Computed values

Crystal, Space group, Case, Method, Result
ordered Mg0.5Cd0.5Te(110) surface, Pmn21, 11.9 Å thick film, DFT (r2SCAN), EA 3.5 eV
ordered Hg0.5Zn0.5Te(110) surface, I-42d, 8.9 Å thick film, r²SCAN+rVV10, specific surface energy 0.3 J m-2
Ti4Pt4GeSi3, I-42m, "Sb substituting for Si (site 2 of 2), 1 in 6", DFT (PBEsol), energy of substitution 1.3 eV
Cr8Rh, I4/mmm, -, PET-OMat-S (machine-learned potential), bulk modulus B 209 GPa
AlGaSe4Sr, P4/nbm, -, r²SCAN+rVV10, volume per atom 26 Å³/atom
SSe2, P21, "neutral selenium-site vacancy (site 2 of 2), 48-atom supercell, S-rich conditions", r²SCAN+D3(BJ), ΔE_f 1.5 eV
AlCrMn, I4mm, "vanadium atom occupying a chromium lattice site, 1-in-9 replacement", r²SCAN+rVV10, energy of substitution -0.5 eV
Mg3Rh4Ti, P4/mmm, "copper atom occupying a rhodium lattice site, 1-in-16 replacement", HSE12s, density of states N(E) averaged over approximately E_F ± 0.4 eV 0.261 states/eV per atom